Task: estimate the AM05 result for Sr2HfZrO6 [P4/mmm] (on the lattice of Sr2HfTiO6).
Answer: conduction-band effective mass 0.46 mₑ

Q: What does RPBE give for lutetium niobate [Cmmm, No. 65]?
A: The conduction-band effective mass is 0.87 mₑ.

Q: What does PBEsol give for Sr$_{2}$ZrTiO$_{6}$ [P4/mmm, No. 123] (at 5 GPa)?
A: The conduction-band effective mass is 0.59 mₑ.

Q: What does PBEsol give for 21R-silicon carbide (+2.25% shear strain between [11-20] and [1-100])?
A: The conduction-band effective mass is 0.45 mₑ.
In experiments on unstrained SiC (α, wurtzite, P63mc), the electron mass is 0.6 m_e.

Q: What does r2SCAN give for lead zirconium oxide [Amm2, No. 38] (+1.6% biaxial strain in the (010) plane, other dimensions held)?
A: The conduction-band effective mass is 0.37 mₑ.

Task: estimate the PBE result for La$_{4}$HfZr$_{2}$O$_{12}$ [R$\bar{3}$, No. 148] (+2% uniaxial strain along [11-20], other dimensions held).
Answer: conduction-band effective mass 1.39 mₑ

Task: estimate the r2SCAN result for In$_{2}$PAs [F$\bar{4}$3m, No. 216].
Answer: conduction-band effective mass 0.04 mₑ

Q: What does optB88-vdW give for Al$_{2}$AsSb [R3m, No. 160]?
A: The conduction-band effective mass is 0.09 mₑ.

Q: What does PBEsol give for GeSiO$_{4}$ [C2, No. 5] (+0.75% biaxial strain in the (001) plane)?
A: The conduction-band effective mass is 0.65 mₑ.

Q: What does PW91 give for Mg$_{3}$CdHg$_{2}$Te$_{6}$ [Pm, No. 6]?
A: The conduction-band effective mass is 0.06 mₑ.

Q: What does GLLB-SC give for SiGe$_{3}$O$_{8}$ [C2, No. 5] (-2.4% biaxial strain in the (010) plane, other dimensions held)?
A: The conduction-band effective mass is 0.57 mₑ.

Task: estimate the LDA result for MgZnO$_{2}$ [Cm, No. 8] (-0.75% uniaxial strain along [100]).
Answer: conduction-band effective mass 0.25 mₑ

Q: What does PBEsol give for WPbO$_{4}$ [Pnna, No. 52]?
A: The conduction-band effective mass is 3.08 mₑ.

Task: estimate the PBE+D3 result for Al5NP4 [Imm2].
Answer: conduction-band effective mass 0.44 mₑ

Q: What does WC give for yttrium orthoaluminate [R32, No. 155] (+2.4% uniaxial strain along [1-100], other dimensions held)?
A: The conduction-band effective mass is 0.45 mₑ.

Q: What does PBEsol give for ScAlN$_{2}$ [P3m1, No. 156] (remark: doubtful)?
A: The conduction-band effective mass is 0.81 mₑ.

Task: estimate the AM05 result for Tl2CO3 [C2/m] (+3% biaxial strain in the (010) plane) (remark: doubtful).
Answer: conduction-band effective mass 0.55 mₑ

Q: What does LDA give for BST50 [Pmm2, No. 25] (+1.6% uniaxial strain along [001])?
A: The conduction-band effective mass is 0.66 mₑ.

Q: What does PBE+D3(BJ) give for WMoS$_{4}$ [R3m, No. 160] (+1.2% biaxial strain in the (0001) plane)?
A: The conduction-band effective mass is 0.65 mₑ.

Task: estimate the r2SCAN result for InGa$_{2}$Al$_{3}$N$_{6}$ [Cm, No. 8] (at 16 GPa).
Answer: conduction-band effective mass 0.27 mₑ

Task: estimate the PBEsol result for sillimanite (Al$_{2}$SiO$_{5}$) [Pnma, No. 62] (-1.5% biaxial strain in the (100) plane).
Answer: conduction-band effective mass 0.42 mₑ

Task: estimate the MS2 result for MgCdGa2Al2O8 [Imm2] (-1% uniaxial strain along [100]).
Answer: conduction-band effective mass 0.29 mₑ

Q: What does r2SCAN give for Na$_{2}$SrPbS$_{4}$ [I$\bar{4}$2m, No. 121] (remark: doubtful)?
A: The conduction-band effective mass is 0.86 mₑ.

Task: estimate the PBEsol result for KScZr2O6 [Pmm2] (at 12 GPa).
Answer: conduction-band effective mass 0.72 mₑ

Task: estimate the PBE+D3(BJ) result for BeBrCl [Ima2, No. 46].
Answer: conduction-band effective mass 0.44 mₑ

Q: What does PBE give for Ag3AsS3 [R3c] (-1.2% biaxial strain in the (0001) plane) (remark: doubtful)?
A: The conduction-band effective mass is 0.48 mₑ.

Task: estimate the r2SCAN result for CsRbH2 [P4/mmm].
Answer: conduction-band effective mass 0.49 mₑ

Task: estimate the AM05 result for PbSi$_{4}$C$_{5}$ [I$\bar{4}$, No. 82].
Answer: conduction-band effective mass 0.34 mₑ

Q: What does r2SCAN+D3(BJ) give for KLaSn$_{2}$O$_{6}$ [P4/mmm, No. 123] (+1.5% biaxial strain in the (001) plane)?
A: The conduction-band effective mass is 0.20 mₑ.

Task: estimate the TPSS result for h-boron nitride [P6$_{3}$/mmc, No. 194] (+1% biaxial strain in the (0001) plane).
Answer: conduction-band effective mass 0.52 mₑ

Task: estimate the PBEsol result for MgInAlO4 [Imma] (+2% uniaxial strain along [001]).
Answer: conduction-band effective mass 0.30 mₑ

Q: What does LDA give for Al$_{2}$NP [P$\bar{6}$m2, No. 187]?
A: The conduction-band effective mass is 0.13 mₑ.